{"formula": "Ga2NP", "sg": "P4/mmm, tetragonal", "xc": "DFT (PBEsol)", "cell volume per atom [Å³/atom]": 13.3}
{"formula": "BiSb3Te6", "sg": "Pm, monoclinic", "case": "-3% uniaxial strain along [010]", "xc": "PBE+D3(BJ)", "cell volume per atom [Å³/atom]": 31.7}